Computed values

| Formula | Case | Theory | Remark | Electron barrier Φ_e at the interface with negative bound polarization charge [eV] | Electron barrier height for polarization directed toward the interface [eV] | Hole barrier Φ_h at the interface with negative bound polarization charge [eV] | Hole Schottky barrier height with polarization pointing toward the interface [eV] |
|---|---|---|---|---|---|---|---|
| short-circuited Al(001)/KNbO₃(001)/Al(001) capacitor with a tetragonal P4mm film | 16 cation planes thick, ending in NbO2 below and KO above, fcc Al strained to fit the film, abrupt single-domain model, polarized toward the top interface | spin-polarized r²SCAN+rVV10 on geometries relaxed without spin | the same calculation in HSE06 missed its lab check; an electrode reconstructed; sensitive to the k-mesh; carriers spilled into the film in r2SCAN+rVV10, so barriers and fields reflect a pinned band edge, not the interface | -0.42 | -0.34 | 2.39 | 2.31 |
| ferroelectric o-phase (Pca21) Hf₀.₅Zr₀.₅O₂ (001) layer between two grounded Mo (110) contacts | single-domain ordered alloy film of 8 cation planes at a biaxial strain of +1%, atomically sharp contacts to bcc molybdenum strained to match it, polarization with respect to the cubic fluorite phase | LDA on r²SCAN+rVV10 geometries | the same calculation in HSE06 missed its lab check | 1.29 | 0.94 | 2.70 | 3.05 |
| ferroelectric o-phase (Pca21) Hf₀.₅Zr₀.₅O₂ (111) layer between two grounded Ru (0001) contacts | 6 cation planes thick, ordered alloy, hcp Ru strained to fit the film, abrupt single-domain model, polarization counted from cubic fluorite, with 1 O removed for each outermost cation at its top interface, polarized away from the top interface | LDA on r²SCAN+rVV10 geometries | the same calculation in HSE06 missed its lab check | 1.27 | 1.64 | 2.69 | 2.33 |
| a shorted capacitor of tetragonal (P4mm) PbTiO3 (001) between Pt(001) electrodes | 17 cation planes thick, ending in PbO, fcc Pt strained to fit the film, single domain, with Ba in place of all the outermost cations at its top interface, polarized toward the top interface | RPBE on r²SCAN+rVV10 geometries | the same calculation in HSE06 missed its lab check; carriers spilled into the film in r2SCAN+rVV10, so barriers and fields reflect a pinned band edge, not the interface | 1.02 | -0.13 | 0.71 | 1.86 |
| SrRuO₃/t-PbTiO₃ (P4mm)/SrRuO₃ (001) junction with SrO-terminated electrodes at zero bias (short circuit) | 17 cation planes thick, ending in TiO2, cubic perovskite SrRuO3 strained to fit the film, abrupt single-domain model, with Al in place of all the outermost cations at its top interface, polarized toward the top interface, reached by spontaneous reversal from the opposite polarity | PBEsol with a finer k-mesh on r²SCAN+rVV10 geometries | the same calculation in HSE06 missed its lab check; sensitive to spin; carriers spilled into the film in r2SCAN+rVV10, so barriers and fields reflect a pinned band edge, not the interface | 1.63 | 0.76 | 0.03 | 0.90 |
| wurtzite-type Al₀.₆₇Sc₀.₃₃N(0001) capacitor with N-terminated TaN(111) electrodes at zero bias | 8 cation layers thick, ordered alloy with minority cations in zigzag chains, rock-salt TaN strained to match the film, abrupt interfaces, single domain | PBEsol with a finer k-mesh on r²SCAN+rVV10 geometries | the same calculation in HSE06 missed its lab check; the electrode is strained by up to 5.4%; an electrode reconstructed | 1.15 | 1.09 | 1.70 | 1.76 |
| a shorted capacitor of polar (Pca21) Hf0.5Zr0.5O2 (001) between Ti-ended TiN(111) electrodes | 8 cation planes thick, ordered alloy, rock-salt TiN strained to fit the film, abrupt single-domain model, polarization counted from cubic fluorite, with 1 O added for each outermost cation at its top interface, polarized toward the top interface | r²SCAN+rVV10 | the same calculation in HSE06 missed its lab check; a band edge is near the Fermi level in r2SCAN+rVV10, so carriers may spill into the film | 0.87 | 0.27 | 3.74 | 4.34 |
| a shorted capacitor of polar (Pca21) Hf0.5Zr0.5O2 (111) between Rh(111) electrodes | 6 cation planes thick, ordered alloy, fcc Rh strained to fit the film, abrupt single-domain model, polarization counted from cubic fluorite | r²SCAN+rVV10 | the same calculation in HSE06 missed its lab check | 2.06 | 2.16 | 2.53 | 2.43 |
| (0001)-oriented wurtzite AlN between shorted (001)-oriented rhodium electrodes | film thickness 8 cation planes, face-centered cubic rhodium strained in-plane to match the film, atomically sharp interfaces, single-domain state | r²SCAN+rVV10 | the same calculation in HSE06 missed its lab check | 3.30 | 3.24 | 1.63 | 1.69 |
| ferroelectric o-phase (Pca21) Hf₀.₅Zr₀.₅O₂ (001) layer between two grounded W (110) contacts | 8 cation planes thick, ordered alloy, bcc W strained to fit the film, abrupt single-domain model, polarization counted from cubic fluorite, with 1/2 O removed and 1/2 F added for each outermost cation at its top interface, polarized away from the top interface | PBEsol with a finer k-mesh on r²SCAN+rVV10 geometries | the same calculation in HSE06 missed its lab check | 1.17 | 1.62 | 2.88 | 2.43 |
| CoAl(001)/BaTiO₃(001)/CoAl(001) capacitor (P4mm film, Co-terminated electrodes) under short-circuit boundary conditions | 16 cation planes thick, ending in TiO2 below and BaO above, CsCl-type CoAl strained to fit the film, abrupt single-domain model, polarized toward the top interface | LDA on r²SCAN+rVV10 geometries | the same calculation in HSE06 missed its lab check; carriers spilled into the film in r2SCAN+rVV10, so barriers and fields reflect a pinned band edge, not the interface | 0.37 | -0.21 | 1.39 | 1.97 |
| wurtzite-type Al₀.₆₇Sc₀.₃₃N(0001) capacitor with Al-terminated CoAl(001) electrodes at zero bias | 8 cation monolayers, alloy ordered with zigzag chains of the minor cation, misfit taken up by straining the CsCl-type CoAl, atomically abrupt interfaces, no domain walls | spin-polarized r²SCAN+rVV10 on geometries relaxed without spin | the same calculation in HSE06 missed its lab check; sensitive to spin | 0.72 | 1.38 | 2.66 | 2.01 |